Br$_2$Ca$_3$ClP [P4/mmm, tetragonal] by WC => C$_{44}$ 18.70 GPa, Hill-averaged Poisson ratio 0.234, longitudinal sound velocity v$_l$ (polycrystalline) 5.026 km s⁻¹, speed of sound (shear waves, polycrystal) 2.962 km s⁻¹, Debye temperature from elastic wave velocities 325.0 K
NSnY$_2$ [P6$_3$/mmc, hexagonal] by PET-OMat-S (machine-learned potential) => C$_{44}$ 55.35 GPa, Hill-averaged Poisson ratio 0.234, longitudinal sound velocity v$_l$ (polycrystalline) 5.220 km s⁻¹, speed of sound (shear waves, polycrystal) 3.077 km s⁻¹, Debye temperature from elastic wave velocities 368.7 K